Sb adatom on Cu(111); r²SCAN+rVV10 (remark: not checked against measurements); atomic adsorption energy with respect to the isolated atom (negative means binding) -3.307 eV